DFT results

trigonal KCeCdBr6 (No. 163) / r2SCAN+U shifted to the HSE06 gap / n(E ⊥ c) at 589 nm: 1.73 / refractive index at 589 nm for light polarized along c: 1.70
RaZnAsF (P4/nmm) / r2SCAN shifted to the HSE06 gap / n(E ⊥ c) at 589 nm: 3.16 / refractive index at 589 nm for light polarized along c: 2.67
triclinic Sr2AgCuF8 (No. 2) / r2SCAN shifted to the HSE06 gap / refractive index at 589 nm for light polarized at 46° to b: 1.47 / n (λ = 589 nm, E at 45° to a): 1.58 / refractive index at 589 nm for light polarized at 44° to b: 1.61
SrPb3Br8 (R-3m) / r2SCAN shifted to the HSE06 gap + SOC / n(E ⊥ c) at 589 nm: 2.27 / refractive index at 589 nm for light polarized along c: 2.15
Ba2NdRuO6 (C2/m) / r2SCAN shifted to the HSE06 gap / n (λ = 589 nm, E at 23° to a): 2.36 / refractive index at 589 nm for light polarized at 47° to b: 2.36 / principal refractive index at 589 nm (axis inclined 43° to c): 2.41
monoclinic NaBa4B10O18ClF2 (No. 14) / r2SCAN shifted to the HSE06 gap / principal refractive index at 589 nm (axis inclined 5° to c): 1.65 / refractive index along the b axis at 589 nm: 1.65 / refractive index (589 nm, nearly ⊥ bc plane): 1.66
Na5Mo2F13 (C2/m) / r2SCAN+U shifted to the HSE06 gap / n (λ = 589 nm, E at 29° to a): 1.52 / refractive index along the b axis at 589 nm: 1.53 / principal refractive index at 589 nm (axis inclined 36° to c): 1.54
Cu(IO3)2·2H2O (P21/c) / r2SCAN+rVV10 shifted to the HSE06 gap / refractive index along the b axis at 589 nm: 1.76 / principal refractive index at 589 nm (axis inclined 22° to c): 1.91 / n (λ = 589 nm, E at 36° to a): 1.96
CsTb2Ag3Te5 (Cmcm) / r2SCAN+rVV10 shifted to the HSE06 gap / refractive index along the a axis at 589 nm: 3.56 / refractive index along the b axis at 589 nm: 3.45 / refractive index at 589 nm for light polarized along c: 3.67
triclinic Rb2TiSe3 (No. 2) / r2SCAN+rVV10 shifted to the HSE06 gap / n (λ = 589 nm, E at 7° to a): 2.21 / principal refractive index at 589 nm approximately along b*: 2.38 / principal refractive index at 589 nm (axis nearly normal to the ab plane): 2.49
monoclinic Tl2PtI4Br2 (No. 12) / r2SCAN+rVV10 shifted to the HSE06 gap / refractive index (589 nm, nearly ⊥ bc plane): 2.99 / principal refractive index at 589 nm (axis inclined 4° to c): 3.39 / refractive index along the b axis at 589 nm: 3.45
monoclinic CuMg2InSe4 (No. 8) / r2SCAN+rVV10 shifted to the HSE06 gap / refractive index along the b axis at 589 nm: 2.40 / n(589 nm) for E ⊥ bc: 2.45 / refractive index at 589 nm for light polarized along c: 2.70